Calculations on Si₂H₆ adsorbed on (112)-oriented, Si-terminated tetragonal MoSi₂ after prior adsorption of 5.6 I atoms/nm² (lateral cell area: 1.24 nm²) with rev-vdW-DF2 (remark: the surface itself rearranges; the search may have missed a lower arrangement of the layer) yield a longest silicon-hydrogen bond length in the adsorbate of 1.50 Å and a Si–Si bond distance in the adsorbate of 2.35 Å.